Simulation summary

According to transition-state theory on r2SCAN+rVV10, the reaction O-H* + Mo(NtBu)2(NMe2)2 → O-Mo(NtBu)2(NMe2)* + HNMe2 (Mo(NtBu)2(NMe2)2 = bis(tert-butylimido)bis(dimethylamido)molybdenum) at a full inhibitor layer of bis(dimethylamino)dimethylsilane (bound by SiMe2(NMe2)2 + H* → SiC4H12N* + C2H7N; 2.1 per nm²), less one molecule per cell, on OH-terminated amorphous SiO$_2$ (4.1 OH nm⁻²) (surface cell area 1.45 nm², p = 10 Pa) (remark: not checked against measurements; from a constrained structure, not a true saddle; one patch of a glass that a learned potential made; the reference layer relaxed to a lower form; the slab has a lower form; with estimated vibrations) has an Arrhenius activation energy at 250 °C, relative to the adsorbed state of 0.35 eV, a log10 of the first-order pre-exponential factor for reaction of the adsorbed species in s⁻¹ at 250 °C of 7.8, a log10 of the forward rate constant from the adsorbed state (s⁻¹) at 250 °C of 4.4, a log10 of the reverse rate constant in s⁻¹ at 250 °C of 4.8 and a log10 of the probability of reaction per gas-surface collision at 250 °C of -7.8.